{"formula": "Lu₅Ir₂(110) slab", "sg": "C2/c", "case": "11.6 Å thick film", "xc": "vdW-DF2", "density of electronic states g(E) within roughly 0.2 eV on either side of the Fermi level [states/eV per atom]": 0.858}